DFT results

With HSE06, we obtain for the point defect Se<sub>S</sub> in tetragonal Zr<sub>2</sub>PdS<sub>4</sub> (I4<sub>1</sub>/amd, no. 141) (1-in-16 replacement) (remark: doubtful: it includes the strain energy of another functional's geometry) a substitutional energy of 0.37 eV.
With PBEsol, we obtain for the orthorhombic Fe<sub>3</sub>Al<sub>2</sub>B<sub>2</sub> (110) surface (Cmmm, no. 65) (thickness t = 5.7 Å) a mean nearest-neighbour (NN) spacing of 2.116 Å, a geometric slab thickness excluding atomic radii of 5.178 Å and a minimum nearest-neighbour distance of 1.724 Å.